With SOGGA, we obtain for LuSeF [Cmcm, no. 63] (remark: doubtful: it includes the strain energy of another functional's geometry) a structural energy difference relative to the P4/nmm form of 13.91 meV/atom. With PBEsol+D3(BJ), we obtain for LaSF [P-6m2, no. 187] a structural energy difference relative to the P4/nmm form of 82.05 meV/atom. With DFT-HSE06, we obtain for WAl [Fd-3m, no. 227] (remark: doubtful: it includes the strain energy of another functional's geometry) a structural energy difference relative to the P4/nmm form of 67.10 meV/atom. Calculations on InBi [P63mc, no. 186] with PET-OMat-S (machine-learned potential) yield a structural energy difference relative to the P4/nmm form of 12.29 meV/atom. With DFT-HSE06, we obtain for V2Pd [Fmmm] (remark: doubtful: it includes the strain energy of another functional's geometry) a structural energy difference relative to the P4/nmm form of 53.47 meV/atom. With PET-OMat-S (machine-learned potential), we obtain for TiAg2 [Cmcm, no. 63] (remark: not the ground state) a structural energy difference relative to the P4/nmm form of 82.21 meV/atom.